First-principles data

## the reaction CH3CH(CH3)CH2C(CH3)CH3* → CH3CH(CH3)CHC(CH3)CH3* + H* on Ru(10-11)
rev-vdW-DF2 results
remark: this method missed its lab check
activation energy from the adsorbed reactant: 0.04 eV

## elementary step CCHCHCHCCCH₂CO* + * → CH₂CCCHCHCHC* + CO* on Rh(211)
optB88-vdW//rev-vdW-DF2 results
remark: the same calculation in rev-vdW-DF2 missed its lab check
activation energy from the adsorbed reactant: 0.31 eV

## bond-breaking step NH₃* → NH₂* + hydrogen adatom on molybdenum (110) with a preadsorbed NH density of 12.5 nm⁻², 1.12 nm² cell
rev-vdW-DF2 results
remark: this method missed its lab check on clean surfaces' barriers
activation energy from the adsorbed reactant: 1.03 eV
reverse E_a relative to isolated adsorbed products: 1.48 eV
transition-state level on the energy profile, with the gas-phase reactant as zero: 0.47 eV
change in transition-state energy from the clean surface, with both energies relative to the gas: 0.82 eV

## dissociation of adsorbed CHOH into adsorbed HCO and H on Ir(211)
optB88-vdW//rev-vdW-DF2 results
remark: the same calculation in rev-vdW-DF2 missed its lab check
activation energy from the adsorbed reactant: 0.68 eV

## SiHBr(a) → SiBr(a) + H(a) on the Si-terminated (111) face of TiSi₂, Strukturbericht C54
rev-vdW-DF2 results
remark: this method missed its lab check
activation energy from the adsorbed reactant: 0.51 eV